{"formula": "TiNb3Al2C2", "sg": "P3m1", "xc": "r²SCAN", "number of 2p electrons per carbon atom in filled states": 3.2, "mean energy of the filled carbon 2p states measured from the Fermi level [eV]": -4.35}
{"formula": "rhombohedral NiCr3(SO4)6", "sg": "R3", "xc": "r2SCAN+U", "E_form [eV/atom]": -1.7}
{"formula": "monoclinic LiSb(BO3)2", "sg": "P21/c", "xc": "r²SCAN", "number of 5s electrons per antimony atom in filled states": 0.7, "centre of gravity of the occupied Sb 5s states with respect to the top of the valence band [eV]": -9.08, "number of 5p electrons per antimony atom in filled states": 1.1, "centre of gravity of the occupied Sb 5p states with respect to the top of the valence band [eV]": -5.71, "number of 2p electrons per boron atom in filled states": 1.0, "centre of gravity of the occupied B 2p states with respect to the top of the valence band [eV]": -4.63}
{"formula": "tetragonal Cu4Au2Zn", "sg": "I4/mmm", "xc": "r²SCAN", "V/N [Å³/atom]": 15}
{"formula": "Rb2TcBr4Cl2", "sg": "I4/mmm", "xc": "r2SCAN+rVV10", "unsigned quadrupole coupling constant (QCC) of Tc [MHz]": 9.52, "maximum technetium nuclear quadrupole resonance (NQR) frequency [MHz]": 1.59, "electric field gradient Vzz at Br [×10²¹ V/m²]": 31.3, "EFG asymmetry parameter η at the Br site": 0.03, "unsigned quadrupole coupling constant (QCC) of Br [MHz]": 234, "maximum bromine nuclear quadrupole resonance (NQR) frequency [MHz]": 117}
{"formula": "orthorhombic CH4CsN3", "sg": "Pnma", "xc": "HSE06", "computed minimum direct energy gap [eV]": 5.58, "computed band gap including spin-orbit coupling [eV]": 5.53}
{"formula": "Nb2PdSe4S2", "sg": "C2/m", "xc": "r2SCAN+rVV10", "remark": "metallic, and in good metals electrons carry most of the heat", "B/G": 1.88, "compressional wave velocity [km s⁻¹]": 3.57, "shear-wave speed cs [km s⁻¹]": 1.99, "mean sound speed [km s⁻¹]": 2.22, "T_Debye [K]": 239, "κ_min [W/m·K]": 0.55}
{"formula": "orthorhombic Mg5ZnN4", "sg": "Pmmn", "xc": "HSE06", "computed band-gap energy [eV]": 2.0}